PET-MAD-S 1.6+D3(BJ) (machine-learned potential) gives Bi4SSe3I4 (Pm) a ΔEf of -0.63 eV/atom.

PBEsol gives Fe2CoNiB4 (Pm) a ΔEf of -0.44 eV/atom.